Simulation summary

HSE06@PBE predicts that a freestanding sheet of Sn2ZrS6 (in-plane strain: +0.5%, biaxial) has a VBM depth below vacuum of 7.28 eV.
r2SCAN+D3(BJ) gives a sheet of SnS2 (+1% uniaxial strain along a shortest lattice vector) a VBM depth below vacuum of 7.12 eV.
GGA-PBEsol gives a freestanding sheet of BiSb3Te6 (remark: doubtful: the k-points may have missed a band edge, or a crossing of bands) a VBM depth below vacuum of 5.06 eV.
DFT-LDA predicts that a freestanding sheet of BN has a VBM depth below vacuum of 6.22 eV.
vdW-DF predicts that a freestanding sheet of CdMnCl4 (in the MgCdCl4 lattice) has a VBM depth below vacuum of 6.76 eV.
GGA-PBE predicts that a freestanding sheet of AlN has a VBM depth below vacuum of 5.32 eV.
HSEsol predicts that a freestanding sheet of ZrHfSeS3O2 (in-plane strain: +1%, biaxial) (remark: doubtful) has a VBM depth below vacuum of 6.03 eV.
HSE06@PBE gives a freestanding sheet of GeBi2Te4 (-1.6% in-plane uniaxial strain perpendicular to the shortest lattice vector) a VBM depth below vacuum of 5.38 eV.